At the GGA-PBEsol level, S on Mo's site at the 1/2⟨111⟩ screw dislocation in Mo (Im-3m) (Burgers vector 1/2⟨111⟩, line along ⟨111⟩, one defect per 8.1 Å of line) shows a distance from S to its nearest atom (in the bulk) of 2.65 Å and a Löwdin charge of S (in the bulk) of -0.08 e. At the LAK ΔSCF on r2SCAN geometries level, an In atom (neighbours O at 2.06, 2.19, 2.24 and 2.32 Å; H at 1.73 Å; nearest metal Zn at 2.94 Å; 1.73 Å from the defect) at an O vacancy holding one H (charge +1; as H on metal; the missing O was bonded to 3 Ga and 1 Zn; nearest metals Ga at 2.1 Å, Zn at 2.2 Å, Ga at 2.4 Å, Ga at 2.5 Å and Ga at 3.1 Å) in amorphous InGaZnO4 with a low mass density of 5.53 g cm⁻³ (remark: not checked against measurements; a learned potential made the glass; the structure isn't a minimum in HSE06; without the cell's charged background, about 0.2 eV higher per unit of positive charge) shows a core-level In 3d binding-energy shift (relative to its element's mean in the defect-free film) of 0.21 eV. According to HISS + transition-state theory with r2SCAN prefactors, interstitial H in amorphous In-Ga-Zn oxide (In:Ga:Zn = 2:1:2) (161-atom sample no. 5) (remark: a learned potential made the glass; the activation energy is too high, to judge by measurements) has an activation energy of the defect's diffusivity (charge +1, 100 to 400 °C) of 1.58 eV and a log10 of the diffusivity's Arrhenius prefactor in cm²/s (charge +1, 100 to 400 °C) of -1.1. According to B2GP-PLYP-D3(BJ)//ωB97X-D3(BJ), the gas-phase dissociative ionization e⁻ + ZnEt(NEt2) → Zn(NEt2) + C2H5⁺ + 2 e⁻ (remark: not checked against measurements) has a thermochemical threshold energy at 0 K of 11.05 eV. At the ωB97M-V/SMD//B3LYP-D4 level, the third saddle point on the path by which the OH⁻ anion cleaves the Si–N bond of the silicon nitride model compound Si(OH)3-NH2 in water (3 further explicit waters, etchant at 1 mol/L, associative path; at this point: H transfer) shows a Si-N Wiberg bond order (bond to the leaving group) of 0.36, an intrinsic atomic orbital charge on the central Si of 1.83 e and an intrinsic atomic orbital charge on the leaving N of -0.76 e. At the ωB97M-V without VV10//ωB97X-D3(BJ) level, gaseous Te(iPr) (name: isopropyltellurium) (remark: a structure keeps a stray imaginary mode) shows a dipole moment of 1.59 D. According to transition-state theory on r2SCAN+rVV10, one Ar atom on free-standing monolayer h-BN with a four-atom hole (one N and its three neighbours) whose 6 rim atoms are replaced by O (remark: not checked against measurements; rough, by a factor of ten or more; no tunnelling) has a log10 of the rate of crossing the barrier through the sheet in s⁻¹ (per opening, from the gas at 1 bar, 25 °C) of -16.0, a log10 of the prefactor for crossing the barrier through the sheet in s⁻¹ (per opening, from the gas at 1 bar, 25 °C) of 5.6, a log10 of the rate of crossing the barrier through the sheet in s⁻¹ (per opening, from the gas at 1 bar, 400 °C) of -3.8 and a log10 of the prefactor for crossing the barrier through the sheet in s⁻¹ (per opening, from the gas at 1 bar, 400 °C) of 5.8. According to optB88-vdW//r2SCAN+rVV10, the reaction RuO4 → RuO4(H)* (in which the surface's Si-H bond parts, with what it took from the surface in brackets) on Si-H/NH-terminated β-Si3N4(0001) (6.0 and 6.0 nm⁻², respectively) (1.50 nm² cell) (remark: r2SCAN+rVV10 missed its lab check on barriers; an electron probably moves on adsorption; the path was followed in a higher electronic state) has an activation barrier (from the adsorbed state) of 0.43 eV. At the LDA on r2SCAN+rVV10 geometries level, an unsupported 8-cation-layer (011) slab cleaved from ferroelectric o-ZrO2 (Pca21) (polar axis c, with 3 × (O replaced by NH) on each face per 38 Å² cell) (remark: not checked against measurements; includes the effect of the field from its faces' net charge; it may have no barrier to the lower form; only metastable) shows an excess energy per surface area (mean of both faces, relative to the crystal and free NH3 and H2O at 0 K) of 2.988 J/m² and an energy relative to the bulk monoclinic (P21/c) phase and free NH3 and H2O at 0 K of 922.1 meV per cation. At the r2SCAN+rVV10//rev-vdW-DF2 level, SiFCH3 on the Ru/Si-terminated CsCl-type RuSi(110) surface (remark: the same calculation in rev-vdW-DF2 missed its lab check) shows a formation energy (against CH4(g), SiH4(g), HF(g) and H2(g)) of -2.03 eV. According to one-shot HSE06 on r2SCAN+rVV10 orbitals and geometries, an unsupported 6-cation-layer slab model of the brookite TiO2 (001) surface (indexed on a 9.2 × 5.4 × 5.1 Å cell, with 2 NH3 taken up on each face per 50 Å² cell) (remark: not checked against measurements) has a surface energy (mean of both faces, relative to the crystal and free NH3 at 0 K) of 0.46 J/m² and an energy change from the bare film (per NH3 taken up, negative if favorable) of -0.755 eV. According to optB88-vdW on rev-vdW-DF2 geometries, an ordered monolayer of the thiol C11H24S (R-SH → RS* + H*, R = undecyl, H* on a surface anion) on alpha-phase Al2O3 with a clean exposed (0001) plane (3.41 molecules per nm², 2 per cell) (remark: not checked against measurements) has a reaction energy per molecule (from the uncoated surface and the gas, negative if favourable) of -2.66 eV. According to r2SCAN+rVV10, the reaction O-[C4H12NSi]* + Hf(OiPr)4 → O-Hf(OiPr)3* + [C4H12NSi]OiPr (Hf(OiPr)4 = tetraisopropoxohafnium) at a full inhibitor layer of bis(dimethylamino)dimethylsilane (bound by SiMe2(NMe2)2 + H* → SiC4H12N* + C2H7N; 2.1 per nm²) on amorphous SiO2 with 4.1 OH per nm² (1.45 nm² cell) (remark: not checked against measurements; one patch of a glass that a learned potential made; the slab has a lower form) has a reaction energy (from the separated reactants to the adsorbed products) of 0.04 eV and a reaction energy (from the separated reactants to the separated products) of -0.40 eV. At the HSE level, interstitial F next to interstitial O in 4H-SiC (P63mc) (4H polytype, charge 0, spin 1/2, about Cs symmetry, nucleus: Si with 4 C at 1.85 to 1.89 Å, 1.85 Å from the atom with the most spin, mean of 2 alike) (remark: this charge is never the stable one; the isotropic part lacks core polarization) shows a principal ²⁹Si hyperfine value (smallest in size) of 8.19 MHz, a principal ²⁹Si hyperfine value (middle in size) of 10.5 MHz and a principal ²⁹Si hyperfine value (largest in size) of 12.2 MHz. According to binary-encounter-Bethe (BEB) theory on Hartree-Fock orbitals with an ωB97M-V threshold, gaseous BO2 (name: boron dioxide) (remark: not checked against measurements) has a total electron-impact ionization cross section at 15 eV of 0.0779 Å², a total electron-impact ionization cross section at 20 eV of 0.546 Å², a total electron-impact ionization cross section at 30 eV of 1.78 Å², a total electron-impact ionization cross section at 50 eV of 3.05 Å², a total electron-impact ionization cross section at 70 eV of 3.54 Å² and a total electron-impact ionization cross section at 100 eV of 3.72 Å². According to RPBE//rev-vdW-DF2, Ti(CH3CH(CH3)O)2 adsorbed on Al-terminated Al3Ti(110) (remark: the same calculation in rev-vdW-DF2 missed its lab check) has a formation energy (against Ti(s), CH4(g), H2O(g) and H2(g)) of 2.80 eV. According to HSE, Mn_W–H_ad complex in free-standing monolayer 2H-WSe2 (remark: the same atoms are lower as another defect; not checked against measurements) has a binding energy (positive if they attract) (between neutral defects) of 1.65 eV. At the r2SCAN + Boltzmann transport with a constant mean free path level, silver cadmium antimonide (AgCdSb) (F-43m) (r2SCAN structure) (remark: this method missed its lab check; without dispersion, so weakly bound layers or chains may lie too far apart; the mean Hall coefficient's sign depends on the scattering that is assumed; the bands' parts of the mean Hall coefficient nearly cancel, so unequal scattering could change even its sign) shows an ordinary weak-field Hall coefficient at 295 K (negative if electron-like) of 0.798 ×10⁻¹⁰ m³/C. At the DD-PBE0 level, H_i defect in amorphous In-Ga-Zn oxide, cation ratio In:Ga:Zn = 2:3:1 (Fermi level at the conduction band minimum, against ½H2) (remark: a learned potential made the glass; not checked against measurements) shows a standard deviation over samples of the formation energy at the most stable site (charge +1) of 0.18 eV and a standard deviation over samples of the formation energy at the most stable site (charge -1, counting only the hydride at -1) of 0.20 eV. At the r²SCAN level, Sr/Sn co-doped rocksalt AlN with 4.17% Sr and 4.17% Sn on the cation sites (stress-free, one quasi-random Al44Sr2Sn2N48 cell) (remark: the same calculation in HSE06 missed its lab check) shows a theoretical band gap (counting any defect levels) of 3.67 eV. According to a collision-limit estimate on ωB97M-V//PBE0-D3(BJ), the gas-phase reaction Bi(OH)2 → Bi(OH) + OH (remark: not checked against measurements) has a log10 of an upper bound on the high-pressure rate constant in s⁻¹ (200 °C) of -11.9, a log10 of an upper bound on the high-pressure rate constant in s⁻¹ (300 °C) of -7.0 and a log10 of an upper bound on the high-pressure rate constant in s⁻¹ (400 °C) of -3.5. According to HSE06 on r2SCAN geometries, an H atom (neighbours In at 1.78 Å (which has 3 O), In at 2.10 Å (4 O); nearest O at 2.60 and 2.68 Å) at an O vacancy holding two H (charge 0; as two H on metals; the missing O was bonded to 4 In; nearest metals In at 2.0 Å, In at 2.1 Å, In at 2.9 Å, In at 3.2 Å and In at 3.6 Å) in glassy In2O3 (remark: such values missed their lab check, which had only other elements; a learned potential made the glass; the structure isn't a minimum in HSE06) has a quadrupole coupling C_Q of ²H of 0.060 MHz and a field-gradient asymmetry η of 0.21. At the r²SCAN level, Zn/Zr co-doped rocksalt AlN with 8.33% Zn and 8.33% Zr on the cation sites (stress-free, one quasi-random Al40Zn4Zr4N48 cell) (remark: not checked against measurements) shows a lattice constant a of 4.132 Å. According to B3LYP-D4/C-PCM, the TS2 structure on the Si–O cleavage pathway of Si(OSiH3)F2-OSiH3 (a molecular model of SiO2) reacting with HF in water (no further explicit waters, etchant at 1 mol/L, associative path; at this point: Si-O breaks) has a Si-O distance (bond to the leaving group) of 2.255 Å and a magnitude of the imaginary frequency of 147 cm-1. According to B2GP-PLYP-D3(BJ)//ωB97X-D3(BJ), the gas-phase dissociative electron attachment e⁻ + Rh(hfac)(C2H4) → Rh(hfac)⁻ + C2H4 (hfac: hexafluoroacetylacetonato) (remark: not checked against measurements) has a thermochemical threshold energy at 0 K of 0.50 eV. At the PBEsol + Boltzmann transport with a constant mean free path level, intermetallic ZrCu2Cd (Fm-3m) (r2SCAN structure) (remark: not checked against measurements) shows a transverse orbital magnetoresistance Δρ/ρ (averaged over three axes, with field times mean free path at 100 T nm) of 1.0 %, a transverse orbital magnetoresistance Δρ/ρ (averaged over three axes, with field times mean free path at 1000 T nm) of 49 %, a longitudinal orbital magnetoresistance Δρ/ρ (averaged over three axes, with field times mean free path at 100 T nm) of 0.26 % and a longitudinal orbital magnetoresistance Δρ/ρ (averaged over three axes, with field times mean free path at 1000 T nm) of 5.7 %. According to r2SCAN+rVV10 with HSE06 band edges, phosphorus on the aluminum site in zincblende AlSb (remark: spin-orbit coupling matters here, and is left out) has a transition level above valence band (+2/+1) of 0.33 eV, a transition level below conduction band (+2/+1) of 1.43 eV, a transition level above valence band (+1/0) of 0.77 eV, a transition level below conduction band (+1/0) of 0.98 eV, a transition level above valence band (0/-1) of 1.62 eV and a transition level below conduction band (0/-1) of 0.13 eV. At the r2SCAN ΔSCF on r2SCAN+rVV10 geometries level, an Al atom (in CH3Al; bonded to C, and to 4 W of the surface) of reacted AlMe3 (split into CH3Al (on W) and 2 × CH3 (on W)) on bare W(110) (coverage 0.88 per nm²) (remark: not checked against measurements; other products may be lower) shows a core-level Al 2p3/2 binding-energy shift (relative to Al bonded to 3 C in gaseous AlMe3, after adding the adsorbate-free surface's work function) of -2.59 eV, an initial-state part of the Al 2p3/2 shift (relative to Al bonded to 3 C in gaseous AlMe3, after adding the adsorbate-free surface's work function) of 1.07 eV and a final-state (screening) part of the Al 2p3/2 shift (relative to Al bonded to 3 C in gaseous AlMe3, after adding the adsorbate-free surface's work function) of -3.66 eV. According to scalar-relativistic r2SCAN, a single gas-phase pair of neutral Ne and Sb atoms (lowest electronic state found, positive if the Sb end is positive) has a dipole moment (3 Å apart) of -0.34 D and a dipole moment (3.25 Å apart) of -0.19 D. According to rev-vdW-DF2 with HSE06 band edges, As on Si's site in HfSiO4 (I41/amd) (with the pure elements as reservoirs) (remark: not checked against measurements) has a formation energy with Fermi level in mid gap of 6.24 eV and a most stable charge with Fermi level in mid gap of 1 e. At the LAK + Landauer transport level, Sc substituting for Al at the Σ3 (112)[1-10] symmetric tilt grain boundary in L12 Al3Sc (0.61 solute atoms per nm²) (remark: the same calculation in r2SCAN missed its lab check on pure metals' clean boundaries; may not be converged) shows a specific resistance added to the clean boundary's of 0.020 fΩ m², a specific resistance of 1.80 fΩ m², a mean electron reflection probability of 50.2 % and a Landauer conductance per area of 0.2795 ×10¹⁵ S/m². At the rev-vdW-DF2 level, a 2-atom Ru nanocluster on the CH3-capped Si(111) surface, one CH3 per top Si atom (lowest form found, unreacted with the surface) (remark: the same calculation in r2SCAN+rVV10 missed its lab check; may include a change of the surface itself; a much lower form may have been missed; rests on an intact structure that is metastable against reacting with the surface) shows an energy per atom relative to the bulk metal of 5.00 eV and a binding energy per atom against free atoms (positive if bound) of 2.16 eV.